{"formula": "a-Al2O3 slab with 7.2 surface OH per nm²", "case": "reaction O-H* + HfCp2Me2 → O-Hf(C5H5)2Me* + CH4 (HfCp2Me2 = bis(cyclopentadienyl)dimethylhafnium), 1.11 nm² cell, gas at 10 Pa", "xc": "transition-state theory on ωB97M-V//r²SCAN+rVV10", "remark": "not checked against measurements; one patch of a glass that a learned potential made; the slab has a lower form", "Arrhenius activation energy of desorption of the gaseous product (250 °C) [eV]": 0.13, "log10 of the rate constant of desorption of the gaseous product in s⁻¹ (250 °C)": 12.7}
{"formula": "disordered RuO2 layer on Ru(0001), with 3.8 OH per nm² (a model of ruthenium's native oxide)", "case": "reaction O-H* + Hf(NMe2)4 → O-Hf(NMe2)3* + HNMe2 (Hf(NMe2)4 = tetrakis(dimethylamido)hafnium) at a full inhibitor layer of (dimethylamino)trimethylsilane (bound by SiMe3(NMe2) + H* → SiC3H9* + C2H7N; 2.5 per nm²), 1.57 nm² cell, gas at 10 Pa", "xc": "transition-state theory on optB88-vdW//r²SCAN+rVV10", "remark": "not checked against measurements; a surface atom is drawn up, over an unknown barrier; its electronic state is in doubt; one patch of a glass that a learned potential made; the separated products may be too high; with estimated vibrations", "Arrhenius activation energy of desorption of the gaseous product (250 °C) [eV]": 0.68, "log10 of the rate constant of desorption of the gaseous product in s⁻¹ (250 °C)": 12.1}
{"formula": "(0001) facet of hexagonal La2O3 bearing 10.0 hydroxyl (OH) groups per square nanometer", "case": "reaction OH* + BuSH → SBu* + H2O (BuSH = butanethiol), 1.20 nm² cell, gas at 10 Pa", "xc": "transition-state theory on r²SCAN+rVV10", "remark": "not checked against measurements; an upper limit; the slab has a lower form; the surface has many forms, and lower ones may exist", "Arrhenius activation energy of desorption of the gaseous product (250 °C) [eV]": 0.76, "log10 of the prefactor of desorption of the gaseous product in s⁻¹ (250 °C)": 16.3, "log10 of the rate constant of desorption of the gaseous product in s⁻¹ (250 °C)": 9.0}
{"formula": "a-TiO2 slab with 4.1 surface OH per nm²", "case": "reaction O-H* + HfCpCl3 → O-Hf(C5H5)Cl2* + HCl (HfCpCl3 = trichloro(cyclopentadienyl)hafnium), 1.46 nm² cell, gas at 10 Pa", "xc": "transition-state theory on ωB97M-V//r²SCAN+rVV10", "remark": "not checked against measurements; one patch of a glass that a learned potential made; with estimated vibrations", "Arrhenius activation energy of desorption of the gaseous product (250 °C) [eV]": 0.53, "log10 of the rate constant of desorption of the gaseous product in s⁻¹ (250 °C)": 10.9}